Simulation summary

clean (0001)-oriented α-Al2O3 surface, Al atom (in C2H5Al; bonded to C, and to 3 O of the surface) of reacted AlEt3 (split into C2H5Al (on O) and 2 × C2H5 (on Al)), coverage 0.73 per nm²; HSE06 ΔSCF on r²SCAN+rVV10 geometries (remark: its lab check passed, but had no case like this; its calibration, in a metal, may not carry over; other products may be lower); Al 2p3/2 core ionization energy (relative to the vacuum level of the surface with no adsorbate, calibrated using one experimental peak): 78.68 eV